Calculated properties

We ran r2SCAN on HSE06 geometries on the As-F pair (As$_\text{Si}$–F$_\text{i}$) in diamond cubic silicon (charge +1, spin 1/2, about Cs symmetry, nucleus: Si with 4 Si at 2.34 to 2.35 Å, 5.59 Å from the atom with the most spin) (remark: this charge is never the stable one; probably depends on the cell's size) and found that its local spin population from Voronoi analysis is 0.013 electrons.